rhombohedral Ag2Pt3 [R-3m] by r²SCAN → electron occupation of the 5d subshell per platinum atom 9.0, EF-referenced center of mass of the occupied Pt 5d partial DOS -2.88 eV, electron occupation of the 4d subshell per silver atom 9.8, EF-referenced center of mass of the occupied Ag 4d partial DOS -4.42 eV